First-principles data

Compound & Case & Method & Result \\
\hline
Sb substituting for Cu at the Σ5 (210)[001] symmetric tilt grain boundary in fcc Cu & one Sb atom per 0.14 nm² of boundary, pulled along its normal at 0 K with the lateral lattice held, 30-site bicrystal 3.6 Å across at its narrowest with boundaries 12 Å apart, strain counted from the clean bicrystal's length, tension positive & RPBE & normal stress σ at a strain of 0% -8.5 GPa; normal stress σ at a strain of 3% -2.9 GPa; normal stress σ at a strain of 6% 1.7 GPa; normal stress σ at a strain of 9% 5.1 GPa; normal stress σ at a strain of 12% 7.4 GPa; normal stress σ at a strain of 15% 9.2 GPa \\
a perfect crystal of bcc Mo & pulled normal to (310) at 0 K with the lateral lattice held and no shear, in its smallest cell, which allows no slip, tension positive & r2SCAN & normal stress σ at a strain of 30% 42.2 GPa; normal stress σ at a strain of 33% 41.9 GPa; normal stress σ at a strain of 36% 41.6 GPa \\
interstitial B at the Σ7 (321)[-111] symmetric tilt grain boundary in bcc W & 1 B atom per 0.38 nm² of GB, loaded normal to the GB at 0 K, lateral dimensions fixed, 60-site bicrystal, minimum width 5.5 Å, GB spacing 13 Å, strain relative to the clean bicrystal length, tension positive & r2SCAN & normal stress σ at a strain of 0% -4.0 GPa; normal stress σ at a strain of 3% 9.0 GPa; normal stress σ at a strain of 6% 19.5 GPa; normal stress σ at a strain of 9% 27.8 GPa; normal stress σ at a strain of 12% 34.0 GPa; normal stress σ at a strain of 15% 37.5 GPa \\